ωB97M-V//ωB97X-D3(BJ) run on gas-phase dissociation CaMe2⁻ → CaMe⁻ + CH3 (remark: not checked against measurements) finished: dissociation energy (T = 0 K) = 1.88 eV
ωB97M-V//ωB97X-D3(BJ) run on gas-phase dissociation Mo(NtBu)(NMe2)⁻ → Mo(NtBu)⁻ + NMe2 (remark: not checked against measurements) finished: dissociation energy (T = 0 K) = 3.53 eV
ωB97M-V//ωB97X-D3(BJ) run on gas-phase dissociation BiPh⁺ → Bi + Ph⁺ (remark: not checked against measurements) finished: dissociation energy (T = 0 K) = 3.14 eV
ωB97M-V//ωB97X-D3(BJ) run on Cl⁻ formation from gas-phase MoO₂ClBr⁻ by neutral loss of MoO₂Br (remark: not checked against measurements) finished: dissociation energy (T = 0 K) = 3.36 eV
ωB97M-V//ωB97X-D3(BJ) run on gas-phase dissociation SiMe3(NHMe)⁺ → SiMe3 + NHMe⁺ (rearranged) (remark: not checked against measurements) finished: dissociation energy (T = 0 K) = 2.33 eV
ωB97M-V//ωB97X-D3(BJ) run on loss of H₂O from gas-phase ScCl₃(OH₂)⁺ to form ScCl₃⁺ (remark: not checked against measurements) finished: dissociation energy (T = 0 K) = 1.96 eV
ωB97M-V//ωB97X-D3(BJ) run on gas-phase reaction HSCH₂CH₂SH⁺ → HSCHCH₂SH⁺ (rearranged) + H, parent molecule: 1,2-ethanedithiol (remark: not checked against measurements) finished: dissociation energy (T = 0 K) = 2.25 eV
ωB97M-V//ωB97X-D3(BJ) run on gas-phase dissociation In(EtCp)Me2⁻ (rearranged) → InMe2⁻ + EtCp (remark: not checked against measurements) finished: dissociation energy (T = 0 K) = 1.82 eV
ωB97M-V//ωB97X-D3(BJ) run on loss of GeH₃ from gas-phase GeH(GeH₃)⁺ to form GeH⁺ (remark: not checked against measurements) finished: dissociation energy (T = 0 K) = 1.80 eV
ωB97M-V//ωB97X-D3(BJ) run on gas-phase dissociation Ru(allyl)Br(CO)3⁺ → Ru(allyl)(CO)3 + Br⁺ (remark: not checked against measurements) finished: dissociation energy (T = 0 K) = 6.38 eV
ωB97M-V//ωB97X-D3(BJ) run on gas-phase dissociation SnH2(PMe3)⁻ (in loosely held pieces) → SnH(PMe3)⁻ + H (remark: not checked against measurements; a ground state's spin is unsure) finished: dissociation energy (T = 0 K) = 2.63 eV
ωB97M-V//ωB97X-D3(BJ) run on Cl⁻ formation from gas-phase MoF₂Cl₃⁻ by neutral loss of MoF₂Cl₂ (remark: not checked against measurements) finished: dissociation energy (T = 0 K) = 2.70 eV
ωB97M-V//ωB97X-D3(BJ) run on ZrCl + OH⁺ product channel in the gas-phase dissociation of ZrCl(OH)⁺ (remark: not checked against measurements; a ground state's spin is unsure) finished: dissociation energy (T = 0 K) = 12.01 eV
ωB97M-V//ωB97X-D3(BJ) run on gas-phase dissociation In(iPr)2⁺ → In(iPr)⁺ + iPr (remark: not checked against measurements) finished: dissociation energy (T = 0 K) = 1.82 eV
ωB97M-V//ωB97X-D3(BJ) run on gas-phase dissociation Ta(NtBu)(NEtMe)3⁺ → Ta(NEtMe)3 + NtBu⁺ (rearranged) (remark: not checked against measurements) finished: dissociation energy (T = 0 K) = 5.24 eV
ωB97M-V//ωB97X-D3(BJ) run on gas-phase dissociation La(iPrCp)⁻ → La⁻ + iPrCp (remark: not checked against measurements; an atom's spin-orbit lowering may be too small) finished: dissociation energy (T = 0 K) = 4.36 eV
ωB97M-V//ωB97X-D3(BJ) run on the gas-phase dissociation InCl(OEt)⁺ → In(OEt) + Cl⁺ (remark: not checked against measurements; the ion is at best metastable) finished: dissociation energy (T = 0 K) = 7.50 eV
ωB97M-V//ωB97X-D3(BJ) run on gas-phase reaction SiCl₃(NSi₂H₆)⁻ → SiCl₃ + NSi₂H₆⁻ (remark: not checked against measurements) finished: dissociation energy (T = 0 K) = 2.53 eV
ωB97M-V//ωB97X-D3(BJ) run on H⁻ formation from gas-phase HOI⁻ by neutral loss of IO (remark: not checked against measurements) finished: dissociation energy (T = 0 K) = 5.01 eV
ωB97M-V//ωB97X-D3(BJ) run on the gas-phase dissociation SeI3⁻ → SeI2⁻ + I (remark: not checked against measurements) finished: dissociation energy (T = 0 K) = 1.54 eV
ωB97M-V//ωB97X-D3(BJ) run on gas-phase dissociation [(TaCl5)2]⁺ → TaCl5⁺ + TaCl5 (remark: not checked against measurements) finished: dissociation energy (T = 0 K) = 1.20 eV
ωB97M-V//ωB97X-D3(BJ) run on the gas-phase dissociation SbHCl2⁺ (rearranged) → SbHCl + Cl⁺ (remark: not checked against measurements) finished: dissociation energy (T = 0 K) = 7.19 eV
ωB97M-V//ωB97X-D3(BJ) run on gas-phase dissociation CF3C≡CH⁻ → CF3 + C2H⁻, parent molecule: 3,3,3-trifluoropropyne (remark: not checked against measurements; the ion is at best metastable) finished: dissociation energy (T = 0 K) = 2.24 eV
ωB97M-V//ωB97X-D3(BJ) run on the gas-phase dissociation TiCpBr⁺ → TiCp + Br⁺ (remark: not checked against measurements; a ground state's spin is unsure) finished: dissociation energy (T = 0 K) = 9.70 eV